| crystal | case | theory | remark | mean energy of the third-lowest Ti d level in the conduction band (above the valence band edge) [eV] | bottom of the third-lowest Ti d level in the conduction band (above the valence band edge) [eV] | top of the third-lowest Ti d level in the conduction band (above the valence band edge) [eV] | filling of the third-lowest Ti d level in the conduction band [%] | share on Ti of the third-lowest Ti d level in the conduction band [%] |
|---|---|---|---|---|---|---|---|---|
| ZnO (P63mc) with Ti on 1.39% of the Zn sites (5.9×10²⁰ cm⁻³) | periodic array of neutral dopants, at the undoped r2SCAN lattice, no spin-orbit coupling | TASK on r2SCAN geometries | not checked against measurements | 4.49 | 4.26 | 4.84 | 0.0 | 56 |